rutile VO2 in P4_2/mnm, #136, uniaxially strained by +2.4% along [110], zero transverse strain by OFR2 → D(E) averaged from about 0.2 eV below to about 0.2 eV above E_F 0.497 states/eV per atom, spin polarization near E_F 99.90 %, largest local magnetic moment (spin contribution) 1.118 μB
Ca2PdZn2 in Immm, #71 by r2SCAN → D(E) averaged from about 0.2 eV below to about 0.2 eV above E_F 0.548 states/eV per atom
ZrSnTe4 in Imm2, #44 by optPBE-vdW → D(E) averaged from about 0.2 eV below to about 0.2 eV above E_F 0.353 states/eV per atom
Ti4GaSiC2 in P-6m2, #187 by PBEsol → D(E) averaged from about 0.2 eV below to about 0.2 eV above E_F 0.353 states/eV per atom